r2SCAN meta-GGA predicts that Mg3Ir3Ga2B [P-62m, hexagonal] has a field gradient Vzz (Ir) of 14.3 ×10²¹ V/m² and a field gradient's asymmetry (Ir) of 0.29.
r2SCAN meta-GGA gives Y3Mg3IrCuAu [P-6, hexagonal] a field gradient Vzz (Au) of 15.3 ×10²¹ V/m², a field gradient's asymmetry (Au) of 0.00, a quadrupole coupling size (Au) of 202 MHz and a highest NQR line (Au) of 101 MHz.
r2SCAN meta-GGA predicts that Hf2CrPt9 [P4/mmm] has a field gradient Vzz (Hf) of -1.36 ×10²¹ V/m², a quadrupole coupling size (Hf) of 111 MHz and a highest NQR line (Hf) of 23.8 MHz.
r2SCAN meta-GGA predicts that Mg5IrAu2 [Pbam, orthorhombic] has a field gradient Vzz (Ir) of -5.42 ×10²¹ V/m², a field gradient's asymmetry (Ir) of 0.54, a quadrupole coupling size (Ir) of 107 MHz, a highest NQR line (Ir) of 56.1 MHz, a field gradient Vzz (Au) of 20.3 ×10²¹ V/m² and a field gradient's asymmetry (Au) of 0.11.